Task: estimate the DFT (PBEsol) result for Co₄Pt₃Mn₂ (C2/m) (biaxial ε_∥ = -3.6%, (001) plane).
Answer: near-Fermi-level density of states (DOS, window half-width ≈ 0.2 eV) 1.551 states/eV per atom, spin polarisation near the Fermi level 8.44 %, maximum spin magnetic moment on a single atom 2.475 μB, energy relative to the unstrained structure 25.56 meV/atom and average in-plane stress (tensile positive) -9.423 GPa

Q: What does PBEsol+DMFT give for CoPtPdNi₅ (P4/mmm) (uniaxial strain ε = +1% along [110])?
A: The largest paramagnetic-state d-shell local moment at long times is 1.577 μB and the largest instantaneous d-electron local moment is 1.863 μB.

Q: What does DFT (PBEsol) give for a 2D sheet of As₄S₃Te₃ (isotropic in-plane strain of -1.5%) (remark: doubtful)?
A: The EA is 5.0 eV.

Task: estimate the PET-MAD-S 1.6 (machine-learned potential) result for Zr2NiSi (Amm2).
Answer: energy difference ΔE with respect to the Pmma ordered configuration -92.52 meV/atom

Q: What does r2SCAN meta-GGA give for Sr₄BiBr₅ (C2/m)?
A: The cell length a is 19.69 angstrom, the lattice parameter b is 4.679 angstrom, the unit-cell edge length c is 8.983 angstrom, the density ρ is 4.073 g/cm³, the average distance from each atom to its closest neighbor is 3.135 angstrom and the angle between the a and c axes of the conventional cell is 109.1 °.

Q: What does optB88-vdW give for Ta2MoO8 (Cmm2)?
A: The CBM effective mass is 0.63 m₀.

Q: What does PET-OMat-S (machine-learned potential) give for Sn₅Pb₄Si₃ (P3m1) (remark: without LO-TO splitting)?
A: The ω_max(Γ) is 294 cm^-1.

Q: What does HSE06 hybrid DFT give for Zn₂SiO₄ (I4̄2d) (at a pressure of 5 GPa)?
A: The change in cell volume is -3.081 %.